Computed values

Task: estimate the DFT (r2SCAN) result for a neutral Si-site vacancy in cubic CoSi2 [Fm-3m] (μ_Si taken from the elemental phase) (remark: not checked against measurements).
Answer: ΔE_f 2.3 eV